bare Ta(110) surface, ordered monolayer of the carboxylic acid C9H18O2 (R-COOH → RCOO* + ½ H2, R = octyl), Γ = 5.21 molecules nm⁻², 2/cell by rev-vdW-DF2 (remark: this kind of calculation missed its lab check; such changes were mostly too negative; a carboxylate has bent over, and binds through its carbon too) -> work function shift ΔΦ on coating -1.61 eV
nucleophilic cleavage by F⁻ of the Si–N bond in the Si(OH)₃-NHSiH₃ cluster model of Si3N4 in aqueous media, 1 further explicit water, etchant at 1 mol/L, associative path by LC-ωPBE-D3(BJ)/SMD//B3LYP-D4 (remark: this method missed its lab check; with so few waters the separated reactants lie too high, so the etchant seems too reactive) -> Gibbs free energy of the reactant complex relative to the separated reactants at 25 °C -9.9 kJ mol⁻¹, ΔG of TS1 for Si-F bond formation at 25 °C with respect to the separate reactants 13.3 kJ mol⁻¹, Gibbs energy change from the separated reactants to the first intermediate (adduct) at 25 °C -4.6 kJ mol⁻¹, ΔG(IM2) relative to isolated reactants (adduct, T = 25 °C) 40.1 kJ mol⁻¹, relative Gibbs energy of the post-reaction complex (25 °C, separated reactants as zero) -16.3 kJ mol⁻¹
the gas-phase reaction Hf(N(CH3)2)4 + cyclo[CH2SiH2CH2SiH2] → Hf(CH2SiH2CH2SiH2N(CH3)2)(N(CH3)2)3, second reactant: a molecular model of a carbosilane ring of two Si; surface modeled: a low-k organosilicate by PW6B95-D3(BJ)//ωB97X-D3(BJ) (remark: not checked against measurements; another of the model's groups binds in the highest saddle, which may lie too low) -> enthalpy of the singlet transition state relative to the separated reactants at 298 K 11.2 kJ mol⁻¹
oxidation of the Ge-Ge bond in the SiGe cluster model GeH(SiH₃)₂-GeH₃ by aqueous H₂O₂, single-step oxidation in 1 M etchant, 3 extra water molecules treated explicitly by ωB97M-V/SMD//B3LYP-D4 (remark: this method missed its lab check; probably too high, as this functional overestimates saddles with a long O-O bond) -> Gibbs energy of the transition state relative to the separated reactants (2 Ge-O bonds form, Ge-Ge breaks, O-O breaks and 4 H transfers, 25 °C) 184.5 kJ/mol
Ge(100)-2×1 saturated with one OH and one H per dimer (OH groups aligned on one side of the row), band of the Ge-O stretch of OH bonded to Ge (one mode per cell) at the reacting site after the step O-H* + Hf(NEtMe)4 → O-Hf(NEtMe)3* + HNEtMe, slab model with a cell area of 1.3 nm² by DFT-PBEsol (remark: the product may have lower forms) -> harmonic normal-mode frequency 656 cm^-1
bare Si(100), with buckled dimers (p(2×2)), band of the rock of CH3 bonded to Si (mixed with the antisymmetric Si-C stretch of CH3 bonded to Si; the 3rd highest in wavenumber of 3 such; 3 modes per cell) at the reacting site after the step SiMe3Cl → SiMe3* + Cl*, 1.2 nm² cell by r2SCAN+rVV10 (remark: the product may have lower forms) -> participation of the named motion in the band 70 %
hydroxylated α-Al₂O₃(0001) termination with 15.3 μ-OH/nm², Mg atom (bonded to 5 C, and to 2 O of the surface) of intact adsorbed MgCp2, adsorbate coverage of 0.73 per nm² by HSE06 ΔSCF on r2SCAN+rVV10 geometries (remark: its lab check passed, but had no case like this; partly dissociated, with a bond stretched by over 18%; its calibration, in a metal, may not carry over) -> Mg 2p3/2 XPS binding energy referred to the vacuum level of the surface before adsorption and calibrated to a single measured peak 55.27 eV
gas-phase Ga(CH₃)₃ + Al(C₂H₅)₃ ligand-exchange product complex before dissociation into Ga(C₂H₅)(CH₃)₂ and Al(C₂H₅)₂(CH₃), in the singlet electronic state by ωB97X-D3(BJ) -> Al-C bond distance (bond that forms during the reaction) 2.13 Å, Mayer bond order of the Al–C bond formed in the reaction 0.61
N_O in amorphous Ga-Zn oxide (Ga:Zn = 1:1), parent site O, CN = 4: Ga (1.83 Å), Zn (1.97, 2.07, 2.31 Å) by HISS (remark: a learned potential made the glass; not checked against measurements, and a related check on crystals missed; a single hole may be bound too weakly; one site in one model) -> donor ionization energy (+1/0) 2.02 eV, (0/−1) level's depth below the conduction band minimum 1.44 eV, (+1/0) level relative to the valence band maximum 1.74 eV, acceptor ionization energy (0/−1) 2.32 eV
the reaction CHCHC* → CHC* + CH* on Rh(111) precovered with 4.0 I per nm², 1.01 nm² cell by optB88-vdW//rev-vdW-DF2 (remark: not checked against measurements) -> reaction energy relative to isolated adsorbed species, without coadsorbate interactions 0.34 eV
Zr₅Sn₃Si in P6₃/mcm, hexagonal, r2SCAN-optimized geometry by HSE06 + Boltzmann transport with a constant mean free path (remark: the same calculation in r2SCAN missed its lab check; so anisotropic that a polycrystal's value can lie far from the mean) -> ordinary Hall effect (OHE) coefficient in a weak a-axis magnetic field at 295 K (negative for electrons) -0.444 ×10⁻¹⁰ m³/C, low-field ordinary Hall coefficient R_H at 295 K for B ∥ c -3.60 ×10⁻¹⁰ m³/C, ordinary ⟨R_H⟩ (295 K, B → 0, orientation average) -1.50 ×10⁻¹⁰ m³/C
gas-phase reaction ZrMe4 + H2S → ZrMe3(SH) + CH4 by transition-state theory on r2SCAN-D4//PBE0-D3(BJ) (remark: not checked against measurements; the barrier from the reactants' complex may be much higher) -> decadic logarithm of the rate per molecule (s⁻¹) at T = 200 °C with 100 Pa of the co-reactant 2.0, decadic logarithm of the rate per molecule (s⁻¹) at T = 300 °C with 100 Pa of the co-reactant 2.3, decadic logarithm of the rate per molecule (s⁻¹) at T = 400 °C with 100 Pa of the co-reactant 2.4
amorphous oxide of In and Zn in the atomic ratio 1:2, O atom (bonded to 3 In and 1 Zn; 3.20 Å from the defect) at an O vacancy holding one H (charge +1; as H on metal; the missing O was bonded to 3 In and 1 Zn; nearest metals Zn at 2.1 Å, In at 2.1 Å, In at 2.6 Å, In at 3.1 Å and In at 3.2 Å) by HSE06 on r2SCAN geometries (remark: such values missed their lab check; a learned potential made the glass) -> ¹⁷O C_Q -1.70 MHz
electron-attachment-induced fragmentation of vapor-phase MoOCl₄ into MoOCl₃⁻ and neutral Cl by ωB97M-V//ωB97X-D3(BJ) (remark: not checked against measurements; unsure, as CCSD(T) disagrees) -> thermodynamic energy threshold E_thr at 0 K -1.41 eV
gas-phase dissociative electron attachment e⁻ + SiF2(OtBu) → SiF2 + OtBu⁻ by ωB97M-V//ωB97X-D3(BJ) (remark: not checked against measurements) -> thermodynamic energy threshold E_thr at 0 K 0.96 eV
SiO2 on Si(001) (model 2), regular Si-Si bond with added S (charge 0; 1.6 Å into the Si from the interface; nearest its centre are Si at 1.7 Å, Si at 1.7 Å and O at 2.1 Å) in a stack by PBEsol on HSE06 geometries (remark: atoms' shifts narrowly missed their lab check; one small model of the interface; the passivant doesn't stay bonded at the defect; the named bond stays whole, and another breaks) -> defect-induced initial-state Si 2p core-level shift for one atom 3.1 Å from the defect center -0.17 eV, defect-induced initial-state O 1s core-level shift for one atom 3.5 Å from the defect center 0.01 eV, defect-induced initial-state Si 2p core-level shift for one atom 3.6 Å from the defect center -0.03 eV, defect-induced initial-state Si 2p core-level shift for one atom 3.8 Å from the defect center 0.01 eV, defect-induced initial-state Si 2p core-level shift for one atom 3.9 Å from the defect center -0.02 eV, defect-induced initial-state Si 2p core-level shift for one atom 4.1 Å from the defect center -0.01 eV
OH-terminated amorphous SiO₂ (4.1 OH nm⁻²), reaction O-H* + HfCp(NMe2)3 → O-Hf(C5H5)(NMe2)2* + HNMe2 (HfCp(NMe2)3 = (cyclopentadienyl)tris(dimethylamido)hafnium) at a full inhibitor layer of methanesulfonic acid (bound by MeSO3H + OH* → CH3SO3* + H2O; 3.4 per nm²), 1.45 nm² periodic slab model by r2SCAN+rVV10 (remark: not checked against measurements; a spectator ligand has slipped on or left its metal; one patch of a glass that a learned potential made; the slab has a lower form) -> reaction energy from the separated reactants to the adsorbed products 0.55 eV, reaction energy between isolated reactants and isolated products 1.25 eV
Al₈Mo₃ in C2/m, monoclinic, interstitial molybdenum (Moᵢ), interstitial void site, not a split interstitial, lowest-energy configuration found, cell setting with β = 101° by r2SCAN + dilute-defect thermodynamics with r2SCAN vibrations (remark: not checked against measurements; uses lower magnetic states in which it wasn't relaxed) -> log₁₀ of the thermal-equilibrium defect concentration per lattice site at 400 °C at exact stoichiometry -41.2, log₁₀ of the thermal-equilibrium defect concentration per lattice site at 400 °C for an 0.2 at.% Al excess -49.8, log₁₀ of the thermal-equilibrium defect concentration per lattice site at 400 °C for an 0.2 at.% Mo excess -33.3
F_i in a-In-Ga-O (In:Ga = 1:2), charge -1, as a fluoride ion, with F bonded to In at 2.11 Å, Ga at 2.12 Å, In at 2.46 Å by DFT-r2SCAN (remark: a learned potential made the glass) -> ω_max of the defect (harmonic, host fixed) 423 cm^-1, AIM charge q(F) of that atom -0.81 e
CH₃CH₂C* → CH₃CHC* + H* on the Si-terminated C54-TiSi₂(111) surface by harmonic transition-state theory on r2SCAN+rVV10//rev-vdW-DF2 (remark: the same calculation in rev-vdW-DF2 missed its lab check on barriers) -> log10(k_f/s⁻¹) at 200 °C 6.9, log10(k_f/s⁻¹) at 300 °C 7.8, log10(k_f/s⁻¹) at 400 °C 8.5, log10 of the reverse reaction rate per site in s⁻¹ at unit coverages and 300 °C 8.6
ruthenium substituted for molybdenum at the (112)[11̄0] symmetrical tilt grain boundary in C11b-structured MoSi₂, solute concentration at the boundary of 1 atom/0.82 nm² by DFT-r2SCAN (remark: not checked against measurements) -> Rice-Wang change in work of separation per solute atom, solute at its most stable site on either fracture surface (negative if embrittling) -0.96 eV, solute-induced change in work of separation, with the solute at its most stable site on either fracture surface -0.19 J/m2, surface segregation energy from a substitutional site in bulk MoSi₂, solute at its most stable site on either fracture surface (negative if bound) -1.40 eV
the gas-phase addition RuOF4 + HCl → Ru(OH)ClF4 by r2SCAN-D4//ωB97X-D3(BJ) (remark: not checked against measurements; spin-contaminated) -> H(products) − H(reactants) at 298 K 18.6 kJ mol⁻¹
amorphous In-Ga-Zn oxide (In:Ga:Zn = 3:1:1), O atom (bonded to 1 In, 1 Ga and 1 Zn at 1.84 to 2.20 Å), defect-free, quenched sample 3 by DFT-r2SCAN (remark: such values missed their lab check; a learned potential made the glass) -> ¹⁷O C_Q -3.14 MHz, asymmetry parameter of the nuclear quadrupole interaction 0.39
gas-phase reaction TiCp(OH)3 → TiCp(OH)2 + OH by a collision-limit estimate on CCSD(T)//PBE0-D3(BJ) (remark: not checked against measurements) -> log10 of the upper limit to the high-pressure-limit rate constant (s⁻¹) at 200 °C -25.7, log10 of the upper limit to the high-pressure-limit rate constant (s⁻¹) at 300 °C -18.1, log10 of the upper limit to the high-pressure-limit rate constant (s⁻¹) at 400 °C -12.8
HfN in Fm-3m, dissolved Al, rich limits set by the pure elements or spontaneous vacancies, ignoring other compounds by optB86b-vdW on r2SCAN geometries (remark: not checked against measurements) -> activation energy for interstitial diffusion at equilibrium under Hf-rich conditions, referenced to the most stable site 9.37 eV, activation energy for interstitial diffusion at equilibrium under N-rich conditions, referenced to the most stable site 11.03 eV
TaN (tantalum(III) nitride) in P6̄m2, hexagonal, freestanding 1.3-nm-thick (0001)-oriented thin film, 9-atomic-layer slab, Ta termination on both surfaces, 300 K, current ∥ [112̄0] by PBEsol on rescaled r2SCAN geometries (remark: not checked against measurements; functionals differ widely on its moments) -> width-normalised Sharvin conductance G_Sh/W 8.59 G₀/nm, ballistic conductance per unit area 0.515 ×10¹⁵ S/m², specific ballistic conductance (G/A) divided by its bulk value 11.1, conductivity relative to bulk at the same constant relaxation time 10.3
wurtzite gallium mononitride in P6₃mc, hexagonal, gold replacing gallium (AuGa), overall spin moment 1 μB when the defect charge is -1, 0 μB when it is -2 by DFT-r2SCAN (remark: from an extrapolated curve; such barriers missed their lab check, and real ones can be far lower) -> classical hole-capture energy barrier from the crossing of the configuration-coordinate curves, initial charge -2 1.54 eV
gas-phase dissociative electron attachment e⁻ + GeMe2Br → GeMeBr + CH3⁻ by r2SCAN-D4//ωB97X-D3(BJ) (remark: not checked against measurements) -> thermodynamic energy threshold E_thr at 0 K 1.83 eV
La,Ta-codoped polar orthorhombic HfO₂ (Pca2₁) with 6.25% La and 6.25% Ta on the cation sites, σ = 0, single SQS configuration, Hf₂₈La₂Ta₂O₆₄ by DFT-PBEsol (remark: not checked against measurements) -> arithmetic mean of the Voigt and Reuss bulk moduli 209 GPa, VRH shear modulus 104 GPa
asymmetric 43.2° grain boundary (5 -8 4)/(-10 -2 1) (Σ35) in L12 Al3Lu by DFT-PBEsol (remark: not checked against measurements) -> interfacial energy of the grain boundary 1.03 J/m2
wurtzite aluminium nitride in P6₃mc, hexagonal, interstitial oxygen (Oᵢ), charge state q = 0 by DFT-HSE06 -> O–N distance to the 2nd nearest N atom 2.37 Å, k_stretch(O–N) for the 2nd closest N atom to O 4.9 eV/Å²
Mo (molybdenum) in Im3̄m, cubic, randomly distributed substitutional P on Mo sites, 6.0 defects per 100 lattice sites by r2SCAN on PBEsol geometries -> DOS at E_F 0.56 states/(eV atom)